## a-Hf₀.₅Zr₀.₅O₂ on a-SiO₂, O atom (bonded to 3 Hf at 1.99 to 2.27 Å; 3.3 Å from the defect's centre; 4.3 Å into the amorphous Hf0.5Zr0.5O2 from the interface) at interstitial H (charge -2; spin moment 1 μB; 4.5 Å into the amorphous Hf0.5Zr0.5O2 from the interface) in a stack
r²SCAN ΔSCF on HSE06 geometries results
remark: atoms' shifts narrowly missed their lab check; one small model of the interface; the mean of any spin-split line; includes a wider rearrangement of the stack
O 1s binding energy shift relative to the average inside the defect-free amorphous Hf₀.₅Zr₀.₅O₂: -0.70 eV

## HfZrO₄ (Pc, no. 7), Mg–vacancy complex (MgHf–VO), at an O site coordinated by 2 Hf and 2 Zr (mean distance 2.19 Å), magnetic moment 1 μB in charge state -1 and 0 μB in charge state -2, metastable configuration in charge state -1
DD-r²SCAN results
remark: such values missed their lab check
reorganisation energy λ for q = -1, starting at the q = -2 equilibrium geometry: 0.95 eV
Huang–Rhys factor in charge state -1, starting from the geometry of charge state -2: 25
effective phonon energy ħΩ in charge state -1, along the -1/-2 configuration coordinate: 31 meV
reorganisation energy λ for q = -2, starting at the q = -1 equilibrium geometry: 0.91 eV
Huang–Rhys factor in charge state -2, starting from the geometry of charge state -1: 24
effective phonon energy ħΩ in charge state -2, along the -1/-2 configuration coordinate: 31 meV

## initially unpassivated gold (100) surface with hydrogen adsorbed to an areal density of 11.9 atoms/nm², 1.34 nm² supercell
rev-vdW-DF2//r²SCAN+rVV10 results
remark: r2SCAN+rVV10 missed its lab check on level shifts
electronic work function: 5.35 eV
Φ(modified) − Φ(unmodified): 0.04 eV

## a-Ti₄₈C₁₂N₄₀, static configuration from a melt quench
LDA + Kubo-Greenwood on PBEsol geometries results
remark: the same calculation in r2SCAN missed its lab check on glasses; some light atoms bonded to each other; a learned potential made the glass
residual resistivity: 278 μΩ·cm

## amorphous indium gallium zinc oxide with an atomic ratio of In:Ga:Zn = 4:1:1, 12 non-hydroxyl O atoms (those within 4 Å of the defect) at interstitial H (charge -1; as a hydroxyl; nearest metals In at 2.6 Å, In at 2.7 Å, In at 2.7 Å, In at 2.7 Å and In at 2.7 Å)
DFT-r2SCAN results
remark: not checked against measurements; a learned potential made the glass; the structure isn't a minimum in HSE06; it may ionize in a larger cell; metals trap two of the electrons, and in HSE06 such forms are almost never as stable as charge +1; without the cell's charged background, about 0.2 eV higher per unit of positive charge
average initial-state O 1s core-level binding energy shift relative to the same atoms in the defect-free structure: 0.01 eV

## protolytic elimination of HF from WO(CH₃O)F₃ + CH₃OH to form WO(CH₃O)₂F₂ in the gas phase
PBE0-D3(BJ)//ωB97X-D3(BJ) results
remark: the same calculation in ωB97M-V missed its lab check on activation energies; the saddle lies below the separated products
enthalpy of activation at 298 K (singlet pathway, from separated reactants): -10.2 kJ/mol

## ZrI₃* → ZrI₂* + I* on D0₂₃-ZrAl₃(110), Al-terminated
r²SCAN+rVV10//rev-vdW-DF2 results
remark: this method puts whole depositions too far uphill
reaction energy at infinite separation of the adsorbed species: -0.35 eV

## α-cristobalite SiO2(101) with 4.9 single silanols per nm², band of the Si-O stretch of OH bonded to Si (mixed with the motion of the slab's own bonds; the higher in wavenumber of 2 such; one mode per cell) at the reacting site after the step O-HfCl3* + iPrOH → O-HfCl2(OiPr)* + HCl (earlier: HfCl4 binds at O-H and loses Cl as HCl), 1.6 nm² cell
DFT-PBEsol results
remark: such values missed their lab check in r2SCAN+rVV10; another conformer than in r2SCAN+rVV10; the product may have lower forms
harmonic vibrational wavenumber ν̃: 970 cm⁻¹

## OH-terminated amorphous HfO₂ (6.7 OH nm⁻²), N atom (in C6H19AlN3; bonded to H, 2 C and Al; donating an H bond to O) of reacted Al(NMe2)3 (turned into C6H19AlN3 (with H from the slab, on Hf and O)), coverage 0.84 × 10¹⁴ cm⁻²
r²SCAN+rVV10 results
remark: one small patch, and a learned potential made the glass; other products may be lower
N–H bond length: 1.05 Å
distance from N to its nearest bonded C neighbour: 1.47 Å
maximum N–C bond length: 1.48 Å
N–Al bond length: 1.96 Å
H···O distance as donor D in D–H···O: 1.65 Å
height along the surface normal, measured from the adsorbate-free slab's topmost heavy atom: 0.9 Å

## a-Si₄O₅N₂, reaction Si-N + H2 → Si-H + H-N of one molecule with one Si-N bond, saddle point for a typical Si–N bond (1.73 Å), Si coordinated by 2 O and 2 N, leaving N coordinated by 3 Si, angles to the bond 131° and 131°
r²SCAN+rVV10 results
remark: a learned potential made the glass; the attacked bond doesn't fully break; a higher saddle may lie on the way
partial charge of the attacked silicon from Bader analysis: 3.16 e
Bader charge of the leaving nitrogen: -2.07 e
Bader charge q of the attacking H from the incoming molecule: -0.63 e
transferred-H Bader charge: 0.42 e

## 1,3-cyclohexadiene adsorbed on Rh(100), 1.82 nm² cell, chd: 1,3-cyclohexadiene
optB88-vdW//rev-vdW-DF2 results
remark: not checked against measurements
average chemisorption or physisorption energy per adsorbate at 0.6 per nm², negative if bound: -2.61 eV
average chemisorption or physisorption energy per adsorbate at 1.7 per nm², negative if bound: -2.50 eV
average chemisorption or physisorption energy per adsorbate at 2.2 per nm², negative if bound: -2.44 eV
average chemisorption or physisorption energy per adsorbate at 2.8 per nm², negative if bound: -2.27 eV

## inverse spinel Zn₂SnO₄ (P4₁22, no. 91), Zr atom occupying a Zn lattice site (ZrZn), site 4a, first shell 6 × O at 2.13 Å on average, μ_i = μ_i(elemental)
r²SCAN with HSE06 band edges results
remark: not checked against measurements
defect formation energy at mid-gap: -6.21 eV
thermodynamically stable charge state at E_F = E_VBM + E_g/2: 2 e